Simulation summary

At the PBE level, orthorhombic Ta$_2$O$_5$ (No. 25) (-3% biaxial strain in the (001) plane, other dimensions held) shows a hole eff. mass (directional harmonic avg.) of 1.962 m₀, a ΔE vs. the undeformed cell of 34.28 meV per atom and a mean in-plane stress σ$_∥$ (positive = tensile) of -14.63 GPa. According to LDA, trigonal Cu$_2$InAlO$_4$ (No. 164) has a heat of formation of -1.70 eV/atom. At the PBEsol level, trigonal Mg$_2$AsI (No. 156) (-2.25% biaxial strain in the (10-10) plane) shows a calculated smallest direct gap of 1.653 eV. According to PBE, Ti2SiGe (Pmmm) (-2.4% biaxial strain in the (100) plane) has a lowest q = 0 optical phonon frequency ν$_{opt}$ (minus sign if imaginary) of 111.6 cm⁻¹. At the r2SCAN+D3(BJ) level, orthorhombic CuBiSeCl$_2$ (No. 63) (on the lattice of CuBiSCl2) (remark: doubtful) shows a hole eff. mass (directional harmonic avg.) of 1.128 m₀. According to PBEsol, HfZrO4 (Cmmm) (at 4 GPa) has a calculated smallest direct gap of 3.705 eV. At the PBEsol level, In3GaN3As (Amm2) shows an a of 3.646 Å, a b lattice parameter of 7.238 Å, a c-axis length of 10.33 Å, a crystallographic density D$_x$ of 6.469 g/cm³, an avg. NN distance r$_{NN}$ of 2.122 Å and a shortest In nearest-neighbour distance of 2.183 Å. At the PBE level, RuCo (C2/m) shows an a of 9.379 Å, a b lattice parameter of 2.647 Å, a c-axis length of 4.471 Å, a crystallographic density D$_x$ of 10.83 g/cm³, an avg. NN distance r$_{NN}$ of 2.539 Å and a β angle of the conventional unit cell of 117.8 deg. According to PBE+D3(BJ), trigonal TiSn$_3$S$_2$Se$_6$ (No. 156) (at 1.5 GPa) (remark: doubtful: the gap is so narrow that the bands may be crossed or inverted) has a calculated E$_{gap}$ of 0.04 eV. At the LDA level, MgSnO2 (Imma) shows a calculated E$_{gap}$ of 1.58 eV. According to vdW-DF-C09, Cs2ZrF4Cl2 (P4/mmm) has a D(E$_F$) of 0.389 states/eV per atom. According to HSE06@PBE, a sheet of Hf$_3$S$_4$Se$_2$ (+1.5% biaxial strain in its plane) has a calculated E$_{gap}$ of 2.04 eV. At the PBE level, tetragonal Mg$_3$ZnO$_4$ (No. 123) shows a G$_{VRH}$ of 101.0 GPa, a modulus of elasticity (Hill average) of 248.4 GPa, an elastic stiffness c11 of 302.8 GPa, an elastic stiffness c12 of 52.76 GPa and an elastic stiffness c13 of 103.7 GPa. At the PBEsol level, Ac2ZnSn (Fm-3m) (-1% biaxial strain in the (001) plane) shows a mean density of states in a window of roughly ±0.2 eV centred on E$_F$ of 0.879 states/eV per atom, an average Fermi velocity of 3.635 10⁵ m/s, a ΔE vs. the undeformed cell of 0.824 meV per atom and a mean in-plane stress σ$_∥$ (positive = tensile) of -0.395 GPa. According to optB88-vdW, tetragonal Ga$_2$NP (No. 115) (-2.4% uniaxial strain along [100]) has a ΔE vs. the undeformed cell of 5.446 meV per atom and a uniaxial stress σ (positive in tension) of -4.567 GPa. According to revTPSS, Fe2CoNiB4 (Pm) has a cell volume per atom of 7.7 Å3/atom. At the PET-MAD-S 1.6 (machine-learned potential) level, trigonal HgZn$_5$SeTe$_5$ (No. 156) shows a G$_{VRH}$ of 22.19 GPa, a modulus of elasticity (Hill average) of 57.45 GPa, an elastic stiffness c11 of 75.65 GPa, an elastic stiffness c12 of 32.65 GPa, an elastic stiffness c13 of 26.84 GPa and an elastic stiffness c33 of 96.22 GPa. According to PBEsol, cubic SrSnO3 (Pm-3m) has a G$_{VRH}$ of 96.92 GPa, a modulus of elasticity (Hill average) of 239.6 GPa, an elastic stiffness c11 of 308.8 GPa, an elastic stiffness c12 of 72.71 GPa and an elastic stiffness c44 of 84.94 GPa. According to PBE, monoclinic NaSi (No. 15) (+0.8% biaxial strain in the (001) plane) has a hole eff. mass (directional harmonic avg.) of 0.666 m₀. At the PBE level, trigonal HgZn$_5$S$_6$ (No. 156) shows an effective mass of electrons of 0.15 m₀. According to AM05, orthorhombic GaAlAs$_2$ (No. 26) (remark: doubtful) has an effective mass of electrons of 0.09 m₀. At the r2SCAN level, trigonal Y$_3$Sc$_2$AlN$_6$ (No. 156) shows a cell volume per atom of 12.5 Å3/atom. According to PBE, orthorhombic TiWCu$_2$ (No. 25) has a heat of formation of 0.22 eV/atom. According to r2SCAN, GaInO3 (P63/mmc) has a lowest q = 0 optical phonon frequency ν$_{opt}$ (minus sign if imaginary) of 86.77 cm⁻¹.